First-principles data

With DD-PBE0, we obtain for F at an interstitial site in amorphous In-Ga-Zn oxide (In:Ga:Zn = 1:1:4 at. ratio) (remark: a learned potential made the glass; not checked against measurements; a lower hop is often missed; one hop doesn't show how mobile it is) a standard deviation over sites of the lowest single-hop barrier (charge -1, F moves to another place) of 0.32 eV.
With hybrid DFT (HSE06), we obtain for O_i in a-Ga-Zn-O (Ga:Zn = 5:1) (remark: a learned potential made the glass; not checked against measurements; a lower hop is often missed) a standard deviation over sites of the lowest single-hop barrier (charge -2, the spare oxide ion moves on) of 0.29 eV.
Calculations on interstitial O in amorphous In-Ga-Zn oxide (In:Ga:Zn = 2:3:1) with DD-PBE0 (remark: a learned potential made the glass; not checked against measurements; it may sooner change its charge at most sites; a lower hop is often missed) yield a standard deviation over sites of the lowest single-hop barrier (charge 0, the O-O bond passes to another pair of O) of 0.26 eV.
With DD-PBE0, we obtain for H at an interstitial site in amorphous In-Hf-Zn oxide (In:Hf:Zn = 3:1:2 at. ratio) (remark: a learned potential made the glass; not checked against measurements) a standard deviation over sites of the lowest single-hop barrier (charge +1, the proton moves to another O) of 0.24 eV.